Task: estimate the DFT-PBEsol result for cubic BiHgK in F-43m, cubic.
Answer: resistivity at 300 K of a square wire 8 nm wide 155.9 μΩ cm

Q: What does DFT-r2SCAN give for hexagonal NbSe2 in P6_3/mmc, hexagonal (remark: the magnetic order is undecided)?
A: The magnetic moment is 0.12 μB per atom.

Q: What does DFT-r2SCAN give for tetragonal GaPbI5 in P4/n, tetragonal?
A: The formation energy is -0.63 eV per atom.

Q: What does DFT-r2SCAN give for orthorhombic VTiLaO6 in Pna2_1, orthorhombic?
A: The theoretical least direct gap is 2.68 eV.